crystal  case  theory  surface energy σ [J m-2]
L12 Ni₃Pd  (2 2 1) surface plane  DFT-r2SCAN  2.00